Calculated properties

HfTiSi2C4 in P3m1 / GW (G₀W₀@PBE) / computed electronic band gap: 1.50 eV
Mo2SSe2Te in P3m1 / HSE06 / computed electronic band gap: 0.80 eV